Formula & Symmetry & Method & Remark & ΔE_mix vs. I4/mcm CrSb2 and I4/mcm WSb2 [meV atom⁻¹] \\
\hline
CrW3Sb8 & P422, No. 89 & SCAN & not the ground state; doubtful: it includes the strain energy of another functional's geometry & -7.882 \\